First-principles data

formula  space group  system  method  result  measured
aluminum arsenide  -  at a pressure of 2 GPa  PBE+D3(BJ)  orientationally averaged electronic relative permittivity εr,∞ 9.246  AlAs (sphalerite, F-43m) at ambient pressure: electronic permittivity = 8.16 (extrapolated to high frequency)
ordered W0.5Mo0.5Co3  P-6m2  at a pressure of 5 GPa  PBE  net magnetic moment μ 0.19 μB/atom  -
NaNbN2  R-3m  +2% uniaxial strain along [1-100]  PBE  strain energy Es 5.237 meV per atom; uniaxial stress (+ tensile, − compressive) 7.050 GPa  -
Cr2HfZrN4  P2/m  -  PBE  D_calc 8.659 g/cm³; mean NN distance 2.149 Å; lattice constant a 5.104 Å; b-axis lattice constant 3.159 Å; unit cell dimension c 5.474 Å; interaxial angle β in the conventional cell 111.0 deg  -